Calculated properties

Formula & Symmetry & Method & V/N [Å^3/atom] \\
\hline
CaRhFeP₂ & #119 & TM & 14.6 \\
BiSeCl & #11 & r2SCAN+D3(BJ) & 30.0 \\